According to r2SCAN+rVV10, C20H42S2 (P-1) has a distance to the convex hull of 37 meV per atom, an energy of cohesion of 4.21 eV atom⁻¹ and a density of 1.19 g/cc.